Calculated properties

With DFT (PBE), we obtain for orthorhombic HfO4Ti in Pmma (superlattice with a 2 + 2 repeat) a mean distance from Hf to its 6 nearest neighbours of 2.075 Å.

With DFT-LDA, we obtain for an ultrathin sheet of PtSSe (bilayer, 0° twist, Se atop Se) (remark: doubtful) an electron affinity of 5.58 eV.

With DFT (PBEsol), we obtain for SrTiO3 in P4mm an energy of formation of -3.27 eV per atom. Measurements on SrTiO3 (Pm-3m) find a formation enthalpy of -400.9 kcal/mol (298 K).

With HSE06 hybrid DFT, we obtain for an ultrathin sheet of InTe (double layer, interlayer rotation 180°, Te–Te eclipsed across the interface) a calculated band gap of 1.86 eV.

Calculations on an ultrathin sheet of SSeZr (2L, θ = 180°, Se atop Zr) with DFT-LDA yield a calculated band gap of 0.42 eV.

Calculations on orthorhombic AgAuInSn in Pmm2 (superlattice with a 1 + 1 repeat) with PBE+D3(BJ) (remark: doubtful: it includes the strain energy of another functional's geometry) yield an energy of formation of -0.06 eV per atom.

Calculations on Li2BiSbS4 in Pmma (2 + 2 superlattice) with r2SCAN meta-GGA yield a volume of 20.7 Å³ per atom.

Calculations on an ultrathin sheet of Ge2SbScSe5 (parallel-stacked bilayer, Se on top of Sb) with DFT-LDA yield a binding energy of the two layers of 0.201 J/m².

Calculations on trigonal C4Si2VW in P3m1 (superlattice with a 1 + 1 repeat) with DFT (PBE) yield a calculated band gap of 0.00 eV.

With DFT (PBEsol), we obtain for Cr4CN3 in Cmmm (remark: not the ground state) a density of states within about 0.4 eV of the Fermi level of 0.881 states/eV per atom, a spin polarisation near the Fermi level of 40.74 % and a largest spin moment on one atom of 1.810 μB.

Calculations on orthorhombic GePdPtSiTi2 in Pmm2 (superlattice with a 1 + 1 repeat) with BLYP (remark: doubtful: it includes the strain energy of another functional's geometry) yield an energy of formation of -0.74 eV per atom.

With DFT (PBE), we obtain for TaNbCN in P3m1 (4 + 4 superlattice) an energy of formation of -0.93 eV per atom.

Calculations on an ultrathin sheet of InSbSe2Te (parallel-stacked bilayer, Te on top of Se) with PET-OMat-S+D3(BJ) (machine-learned potential) yield a binding energy of the two layers of 0.241 J/m².

Calculations on tetragonal As2Ga3Sb in I-4m2 with WC (remark: doubtful: it includes the strain energy of another functional's geometry) yield an energy of formation of -0.21 eV per atom.

Calculations on an ultrathin sheet of BrClNi (double layer, interlayer rotation 180°, Cl–Cl eclipsed across the interface) with PBEsol+U yield a net moment of 0.67 μB per atom.

With DFT-LDA, we obtain for an ultrathin sheet of GaSb (bilayer, 0° twist, Sb atop Sb) a work function of 4.48 eV.

With PBE+D3(BJ), we obtain for an ultrathin sheet of Sb2Se2Te (2L, θ = 180°, Se atop Sb) a lattice constant a of 4.087 Å, a mean distance to the nearest neighbour of 2.907 Å, a height between the outermost atoms of 16.71 Å and a spacing of the two layers' centres of 9.734 Å.

Calculations on orthorhombic AsPTa2 in Imm2 with MACE-MPA-0 (machine-learned potential) yield an energy of formation of -0.68 eV per atom.

With DFT-LDA, we obtain for an ultrathin sheet of GePbTe2Tl2 a calculated band gap of 0.00 eV.

Calculations on an ultrathin sheet of BiSbTe3 (double layer, interlayer rotation 180°, Te–Te eclipsed across the interface) with PBE+D3(BJ) yield a binding energy of the two layers of 0.236 J/m².

Calculations on rhombohedral AlCGaO in R3m (superlattice with a 2 + 2 repeat) with r2SCAN meta-GGA (remark: doubtful) yield a density of states within about 0.4 eV of the Fermi level of 0.081 states/eV per atom.

Calculations on trigonal CuInO2 in P3m1 with DFT (PBE) yield an energy of formation of -0.83 eV per atom.

With SCAN, we obtain for tetragonal BaHfO6PbSn in P4/mmm (superlattice with a 2 + 2 repeat) (remark: doubtful) a hole mass (harmonic mean over directions) of 1.654 m_e.

With DFT (PBE), we obtain for monoclinic AgCuNiSn in Pm (superlattice with a 4 + 4 repeat) a calculated band gap of 0.00 eV.

Calculations on a sheet of GeBi2SeTe3 with rev-vdW-DF2 (remark: doubtful) yield an ionization potential of 4.77 eV.

Calculations on TiNbCu2Al4 in P-4m2 with PET-OMAD-S (machine-learned potential) yield a bulk modulus of 128 GPa.

With HSE06@PBE, we obtain for a sheet of InGaTe2 (remark: doubtful) an ionization potential of 5.71 eV.

With DFT-LDA, we obtain for hexagonal MoS2Se2W in P-6m2 (superlattice with a 2 + 2 repeat) an energy of formation of -0.88 eV per atom.

With DFT (PBE), we obtain for orthorhombic HfNTi in Cmmm (superlattice with a 1 + 1 repeat) a volume of 14.0 Å³ per atom.

Calculations on TiSnS2TeSe in P3m1 (2 + 2 superlattice) with PBE+D3(BJ) yield a density of states within about 0.4 eV of the Fermi level of 0.339 states/eV per atom.

Calculations on orthorhombic AgAlCu3Ni2Sn in Pmm2 (superlattice with a 2 + 2 repeat) with DFT (PBEsol) yield a density of states within about 0.4 eV of the Fermi level of 0.452 states/eV per atom.

Calculations on tetragonal Al2LaO6Sc in P4/mmm (superlattice with a 1 + 1 repeat) with DFT-LDA yield a calculated band gap of 1.96 eV.